Computed values

monoclinic Ga2O3, vacant O site complexed with a vacant O site, 3-fold Ga-coordinated O site (mean distance 1.91 Å) and 3-fold Ga-coordinated O site (mean distance 1.87 Å), total magnetic moment 1 μB for q = +3 and 0 μB for q = +2, metastable configuration for q = +3 by HISS (remark: one charge is never the lowest (negative U); the pair isn't bound at some charges; such values missed their lab check) => emission width at 0 K (electron capture at charge +3) 0.55 eV
monoclinic ZrO2 (P21/c), Co interstitial by hybrid DFT (HSE06) (remark: a lower state may be missing; this method missed its lab check) => highest stable charge 3 e, lowest stable charge -1 e
bixbyite In2O3 (Ia-3), N on O's site next to N on O's site, charge +3, spin 1/2, about C1 symmetry, nucleus: In with 5 O at 2.08 to 2.17 Å, 2.75 Å from the atom with the most spin by hybrid DFT (HSE06) => quadrupole coupling eQVzz/h of ¹¹⁵In 233 MHz, field-gradient asymmetry η 0.17, net spin on the atom (in its Voronoi cell) 0.005 electrons, net s spin on the atom (in its PAW sphere) 0.001 electrons, net p spin on the atom (in its PAW sphere) 0.001 electrons, net d spin on the atom (in its PAW sphere) 0.001 electrons
NO* → N* + O* on W(110) by harmonic transition-state theory on r2SCAN+rVV10//rev-vdW-DF2 (remark: the same calculation in rev-vdW-DF2 missed its lab check on barriers; the saddle has no imaginary mode on a rigid slab; the saddle is mainly another motion than the bond's breaking) => log10 of the forward rate constant in s⁻¹ (200 °C) 12.8, log10 of the forward rate constant in s⁻¹ (300 °C) 12.8, log10 of the forward rate constant in s⁻¹ (400 °C) 12.8, log10 of the backward rate constant in s⁻¹ (300 °C, per site at unit coverages) -19.7
amorphous Si3N4, surface groups: 4.3 NH2/nm² + 4.3 NH/nm², bis(ethylbenzene)molybdenum adsorbed on a full inhibitor layer of acetic acid (bound by AcOH + NH2* → C2H3O2* + NH3; 4.3 per nm²), lateral cell area: 1.16 nm² by r2SCAN+rVV10 (remark: not checked against measurements; crowded by its periodic images; one patch of a glass that a learned potential made; the slab has a lower form) => molecular adsorption energy (negative if bound) -0.96 eV
a-InGaZnO (In:Ga:Zn = 2:1:2), Ga atom (bonded to 4 O at 1.84 to 1.88 Å), pristine, quenched model 4 by LAK on r2SCAN geometries (remark: such values missed their lab check; a learned potential made the glass) => quadrupole coupling C_Q of ⁷¹Ga 24.1 MHz
a 2-atom Ti cluster on bare α-Al2O3(0001), lowest heaped or upright form by r2SCAN+rVV10 => shortest Ti-Ti distance within the cluster 2.07 Å, shortest distance to a surface O atom 2.10 Å, net Bader charge on the cluster 0.78 e, net Hirshfeld spin moment on the cluster 1.9 μB, adhesion energy against the free cluster frozen in this shape (positive if bound) 3.94 eV
amorphous Si30B8O72 (borosilicate glass, 4 B : 15 Si), reaction B-O + HF → B-F + H-O of one molecule with one B-O bond, at one 1.37 Å bond picked for a low transition state, with the attacked B bonded to 3 O, and the leaving O to 1 B and 1 Si at an angle of 124° to the bond, in the product by r2SCAN+rVV10 (remark: the glass is a bond-switching model) => distance from the attacked B to the leaving O 2.40 Å, distance from the attacked B to the molecule's F 1.35 Å, distance from the molecule's F to the transferred H 2.42 Å, distance from the leaving O to the transferred H 0.97 Å